DFT results

Ruddlesden-Popper Ba2ZrO4 (I4/mmm), Ca substituting for Zr, 1 in 5 / optB86b-vdW / total magnetization of the cell 1.954 Bohr magnetons / max. atomic spin moment m_s 0.269 Bohr magnetons
orthorhombic cobalt sulfarsenide (Pmn2₁, orthorhombic) / rMS-RPBEl / D(E) averaged from about 0.4 eV below to about 0.4 eV above E_F 0.090 states/eV per atom
cubic intermetallic NiCuAl₂(110) (Fm3̄m, cubic), 8.2 Å thick film / r²SCAN / surface energy 1.45 J m⁻²
triclinic SrBiNO₅ (P1, triclinic), neutral vacant O site (site 5 of 6), 32-atom cell, chemical potentials of the pure elements / r²SCAN+D3(BJ)-ATM / ΔE_f 4.18 eV
monoclinic Y₄GaTeSe₂ (P2/m, monoclinic), neutral Ga-on-Se antisite defect (site 2 of 2), supercell of 32 atoms / r²SCAN / D(E) averaged from about 0.4 eV below to about 0.4 eV above E_F 0.346 states/eV per atom
intermetallic Mg₃La₄Sc, film, in (110) orientation,, t ≈ 11 Å, outermost La atoms replaced with Y / rVV10 / D(E) averaged from about 0.2 eV below to about 0.2 eV above E_F 1.457 states/eV per atom
WMo2Ru3 (P-6m2), (11-20) surface, 4.1 Å film / r²SCAN / D(E) averaged from about 0.2 eV below to about 0.2 eV above E_F 1.107 states/eV per atom
tetragonal hafnium nickel silicide HfNi₂Si₂(100) (P4/nmm, tetragonal), 5.5 Å thick film / LDA / D(E) averaged from about 0.2 eV below to about 0.2 eV above E_F 0.655 states/eV per atom
TaPt2Ni (Pmmn), (100) surface, 11.0 Å film / optB86b-vdW / electron work function 5.17 eV
Nb8Fe (Fmmm), (010) surface, 14.5 Å film / HISS (remark: doubtful: it includes the strain energy of another functional's geometry) / surface energy 2.55 J m⁻²
orthorhombic vanadium chromium carbide VCr₂C₂ (Cmc2₁, orthorhombic) / r²SCAN / formation energy per atom -0.19 eV/atom
rhombohedral PdNi₃GeSi₃ (R3, rhombohedral), Ag substituting for Pd, substitution level 1/4 / r²SCAN / D(E) averaged from about 0.4 eV below to about 0.4 eV above E_F 0.390 states/eV per atom
cubic manganese iron arsenide MnFeAs (F4̄3m, cubic), Mg substituting for Mn, substitution level 1/8 / vdW-DF2 (remark: doubtful) / substitution energy -0.31 eV
tetragonal intermetallic Ta₄WCr (P4/mmm, tetragonal) / OFR2 / calculated electronic band gap 0.00 eV
tetragonal intermetallic Zr₂NbAu (P4/mmm, tetragonal) / HSE03 / D(E) averaged from about 0.2 eV below to about 0.2 eV above E_F 0.880 states/eV per atom / Fermi-surface average of v_F 4.359 10⁵ m/s
orthorhombic niobium nickel silicide NbNiSi (Pnma, orthorhombic) / SevenNet-l3i5 (machine-learned potential) / atomic volume 13.7 Å³/atom